First-principles data

r2SCAN+D3(BJ) gives ReMo3S7Se (P3m1, No. 156) a density of 5.906 g/cm³, a mean distance to the nearest neighbour of 2.408 Å, a lattice constant a of 3.201 Å, a lattice constant c of 24.64 Å and a mean distance from the Re site to its 6 nearest neighbours of 2.382 Å. DFT (PBEsol) predicts that CoNiAl (I4mm, No. 107) has a density of 7.181 g/cm³, a mean distance to the nearest neighbour of 2.433 Å and a mean distance from the Ni site to its 14 nearest neighbours of 2.602 Å. DFT (PBEsol) gives Heusler TiCo2Sn (+1.5% (110) biaxial strain) a density of 8.576 g/cm³, a mean distance to the nearest neighbour of 2.589 Å, a shortest distance from Ti to its first shell of neighbours of 2.585 Å, a longest distance from Ti to its first shell of neighbours of 2.646 Å and a strain normal to the (110) plane of -1.179 %. Experiment gives unstrained TiCo2Sn (AlCu2Mn type, Fm-3m) a density of 8.49 g/cm³ (X-ray density). HSE06 hybrid DFT gives LuGaH4F2 (I4/mmm, No. 139) a density of 4.072 g/cm³, a mean distance to the nearest neighbour of 1.822 Å, a lattice constant a of 5.317 Å, a lattice constant c of 8.270 Å and a mean distance from the Ga site to its 6 nearest neighbours of 1.802 Å. r2SCAN+D3(BJ) predicts that WO2 (C2/c) has a density of 10.75 g/cm³, a mean distance to the nearest neighbour of 1.992 Å, a lattice constant a of 5.622 Å, a lattice constant b of 5.685 Å, a lattice constant c of 4.712 Å and a β of the conventional cell of 117.7 °. Measurements on WO2 (δ, P21/c) find a density of 10.82 g/cm³ (theoretical (X-ray) density). HSE06 hybrid DFT predicts that NaAg3HfTe4 (P-43m, No. 215) (uniaxially strained by +1.6% along [001]) has a density of 5.744 g/cm³, a mean distance to the nearest neighbour of 2.803 Å, a shortest distance from Te to its first shell of neighbours of 2.725 Å, a longest distance from Te to its first shell of neighbours of 3.069 Å and a mean transverse strain of -0.544 %. r2SCAN meta-GGA predicts that CsAgBr2I (I4/mmm, No. 139) has a density of 5.052 g/cm³, a mean distance to the nearest neighbour of 2.943 Å, a lattice constant a of 7.779 Å, a lattice constant c of 11.46 Å and a mean distance from the I site to its first shell of neighbours of 2.747 Å. r2SCAN meta-GGA predicts that Fe4Pt3Ni (Pmmm) has a density of 13.56 g/cm³, a mean distance to the nearest neighbour of 2.602 Å, a lattice constant a of 3.703 Å, a lattice constant b of 3.788 Å, a lattice constant c of 7.568 Å and a mean distance from the Ni site to its 12 nearest neighbours of 2.617 Å. DFT (PBEsol) gives ZrPt2Si2 (I4/mmm, No. 139) a density of 11.31 g/cm³, a mean distance to the nearest neighbour of 2.472 Å, a lattice constant a of 3.934 Å, a lattice constant c of 10.20 Å and a mean distance from the Pt site to its 4 nearest neighbours of 2.429 Å. r2SCAN meta-GGA gives Ni5Ge (Cmme, No. 67) (spins antiparallel between neighbouring (110) planes) a density of 9.335 g/cm³ and a mean distance to the nearest neighbour of 2.462 Å. DFT (PBEsol) gives MnNi5 (Imm2, No. 44) (remark: not the ground state) a density of 9.105 g/cm³, a mean distance to the nearest neighbour of 2.449 Å, a lattice constant a of 7.385 Å, a lattice constant b of 8.079 Å, a lattice constant c of 4.260 Å and a mean distance from the Ni site to its 12 nearest neighbours of 2.464 Å. DFT (PBEsol) gives Mg2Cd4Se4TeS (Cm, No. 8) a density of 4.828 g/cm³, a mean distance to the nearest neighbour of 2.567 Å, a lattice constant a of 7.423 Å, a lattice constant b of 12.87 Å, a lattice constant c of 7.421 Å and a β of the conventional cell of 109.0 °. r2SCAN meta-GGA gives NbMoB2 (Amm2, No. 38) a density of 8.062 g/cm³, a mean distance to the nearest neighbour of 2.112 Å, a lattice constant a of 3.121 Å, a lattice constant b of 3.228 Å, a lattice constant c of 8.607 Å and a mean distance from the Nb site to its 6 nearest neighbours of 2.382 Å. DFT (PBEsol) gives RbErS2 (P63/mmc, No. 194) a density of 5.036 g/cm³, a mean distance to the nearest neighbour of 2.860 Å, a lattice constant a of 4.015 Å, a lattice constant c of 14.97 Å and a mean distance from the Rb site to its 6 nearest neighbours of 3.278 Å. DFT (PBEsol) predicts that Mg2SnO4 (I-42d, No. 122) has a density of 4.157 g/cm³, a mean distance to the nearest neighbour of 1.968 Å, a lattice constant a of 7.286 Å, a lattice constant c of 6.962 Å and a mean distance from the Sn site to its 4 nearest neighbours of 1.968 Å. When Mg2SnO4 (Fd-3m) is measured, the density is 4.74 g/cm³. r2SCAN meta-GGA gives TaNi3AlGa (Pmma, No. 51) a density of 10.02 g/cm³, a mean distance to the nearest neighbour of 2.490 Å, a lattice constant a of 5.639 Å, a lattice constant b of 2.859 Å and a lattice constant c of 9.330 Å.